DFT results

r2SCAN+rVV10//rev-vdW-DF2 gives the decomposition of adsorbed C2H5 to adsorbed C2H4 and adsorbed H on aluminum-terminated θ-CuAl2(001) with 10.9 preadsorbed oxygen atoms per square nanometer (slab area 1.46 × 10⁻¹⁴ cm² per cell) (remark: the same calculation in rev-vdW-DF2 missed its lab check on clean surfaces' barriers; the surface itself rearranges; the layer rearranges into a higher form than its reference, and a lower one may exist; the layer has a lower arrangement that the search missed; may include a further rebuilding of the surface) a reverse activation barrier from the separately adsorbed products of 1.09 eV.

r2SCAN+rVV10//rev-vdW-DF2 predicts that the reaction H2* → 2 H* on Mo(110) precovered with 1.1 PhEt per nm² (1.75 nm² cell, PhEt: ethylbenzene) (remark: the same calculation in rev-vdW-DF2 missed its lab check on clean surfaces' barriers) has a reverse activation barrier from the separately adsorbed products of 1.17 eV and an energy of the transition state relative to the gas-phase reactant of -0.44 eV.

rev-vdW-DF2 predicts that the reaction Ni(Me-amd)2* → Ni(Me-amd)* + Me-amd* on Al/Ni-terminated NiAl(110) precovered with 4.9 CN per nm² (1.64 nm² cell, Me-amd: N,N'-dimethylacetamidinate) (remark: this method missed its lab check on clean surfaces' barriers; the saddle has no imaginary mode on a rigid slab; the barrier may be too low, as DFT didn't follow the whole path) has a reverse activation barrier from the separately adsorbed products of 1.71 eV and an energy of the transition state relative to the gas-phase reactant of -2.75 eV.

rev-vdW-DF2 predicts that the reaction Co(NO)* → Co* + NO* on Co/Si-terminated CoSi(100) precovered with 15.4 Si per nm² (slab area 1.17 × 10⁻¹⁴ cm² per cell) (remark: this method missed its lab check on clean surfaces' barriers; the surface itself rearranges; the layer rearranges into a higher form than its reference, and a lower one may exist; the program warned about an electronic state) has a reverse activation barrier from the separately adsorbed products of 1.74 eV.

RPBE//rev-vdW-DF2 predicts that AlH(CH3)2* → AlH(CH3)* + CH3* on the Al/Sc-terminated Al3Sc(111) surface with 16.4 preadsorbed Al atoms/nm² (slab area 1.16 × 10⁻¹⁴ cm² per cell) (remark: the surface itself rearranges; an adsorbed state may be short-lived; counts from the reactant's rearranged layer) has a reverse activation barrier from the separately adsorbed products of 0.59 eV.

optB88-vdW//rev-vdW-DF2 predicts that the reaction C2H2* → 2 CH* on Si-terminated tetragonal MoSi2(112) precovered with 7.3 Si per nm² (slab area 1.24 × 10⁻¹⁴ cm² per cell) (remark: the same calculation in rev-vdW-DF2 missed its lab check on clean surfaces' barriers; the barrier may be too high, as the path starts above the reactants' lowest state; the surface itself rearranges; counts from the reactant's rearranged layer; the top may be too high, as its layer is in a higher form than the reactant's; the search may have missed a lower arrangement of the layer) has a reverse activation barrier from the separately adsorbed products of 1.71 eV, an energy of the transition state relative to the gas-phase reactant of -0.55 eV and an energy of the transition state less that on the clean surface, both relative to the gas of 0.61 eV.

optB88-vdW//rev-vdW-DF2 predicts that the dissociation of adsorbed HCO into adsorbed CH and O on CHC-precovered Rh(111) (4.0 CHC per nm²) (slab area 1.01 × 10⁻¹⁴ cm² per cell) (remark: the same calculation in rev-vdW-DF2 missed its lab check on clean surfaces' barriers; the surface itself rearranges; counts from the reactant's rearranged layer) has a reverse activation barrier from the separately adsorbed products of 1.92 eV and an energy of the transition state less that on the clean surface, both relative to the gas of 0.41 eV.

RPBE//rev-vdW-DF2 gives the reaction NH* + O* → OH* + N* on Si-terminated CoSi2(111) precovered with 16.1 Si per nm² (slab area 1.12 × 10⁻¹⁴ cm² per cell) (remark: the surface itself rearranges) a reverse activation barrier from the separately adsorbed products of 0.72 eV.

RPBE//rev-vdW-DF2 predicts that *CO2 → *CO + *O on Ir(111) predosed with oxygen to 9.7 atoms nm⁻² (slab area 1.03 × 10⁻¹⁴ cm² per cell) (remark: the layer rearranges into a higher form than its reference, and a lower one may exist; the search may have missed a lower arrangement of the layer) has a reverse activation barrier from the separately adsorbed products of 0.80 eV, an energy of the transition state relative to the gas-phase reactant of 2.57 eV and an energy of the transition state less that on the clean surface, both relative to the gas of 1.47 eV.

rev-vdW-DF2 predicts that *RuCl(CO) decomposition to *RuCl + *CO over the Al-terminated (100) facet of RuAl already covered by 5.6 I adatoms per nm² (slab area 1.07 × 10⁻¹⁴ cm² per cell) (remark: this method missed its lab check on clean surfaces' barriers; the surface itself rearranges; the barrier may be too high, as the path starts above the reactants' lowest state; the saddle has no imaginary mode on a rigid slab) has a reverse activation barrier from the separately adsorbed products of 0.76 eV.

RPBE//rev-vdW-DF2 gives CH3CH2OH* → CH2CH2OH* + H* on ethylbenzene-precovered Ru(0001) (1.3 molecules/nm²) (1.59 nm² cell, PhEt: ethylbenzene) a reverse activation barrier from the separately adsorbed products of 1.09 eV.

RPBE//rev-vdW-DF2 predicts that the reaction Si3H8* → SiH3SiHSiH3* + H* on Ru/Si-terminated CsCl-type RuSi(110) precovered with 1.2 dmbd per nm² (1.7 nm² cell, dmbd: 2,3-dimethylbutadiene) (remark: a bond is so stretched that an adsorbate may be little more than its pieces; an adsorbed state may be short-lived; the surface itself rearranges) has a reverse activation barrier from the separately adsorbed products of 0.34 eV.

RPBE//rev-vdW-DF2 predicts that the reaction SiH3CH3* → CH3* + SiH3* on Si-terminated IrSi(011) (axes b < a < c) precovered with 3.2 (Cp) per nm² (slab area 1.57 × 10⁻¹⁴ cm² per cell) (remark: only an estimate, as no saddle converged) has a reverse activation barrier from the separately adsorbed products of 3.84 eV and an energy of the transition state relative to the gas-phase reactant of 3.39 eV.